Q: What does hybrid DFT (HSE06) give for F on O's site next to N on O's site in HfO2 (Pca21) (charge -1, spin 1/2, on the O site with 3 Hf at a mean 2.10 Å and the O site with 4 Hf at a mean 2.18 Å, about C1 symmetry, nucleus: Hf with 7 O at 2.04 to 2.24 Å, 3.37 Å from the atom with the most spin) (remark: hardly checked against measurements for such a metal; this charge is never the stable one; the electron may be partly the host's own; the orbital term is left out, and may be large; the isotropic part lacks core polarization)?
A: The principal ¹⁷⁷Hf hyperfine value (smallest in size) is 30.7 MHz, the principal ¹⁷⁷Hf hyperfine value (middle in size) is 32.9 MHz and the principal ¹⁷⁷Hf hyperfine value (largest in size) is 34.0 MHz.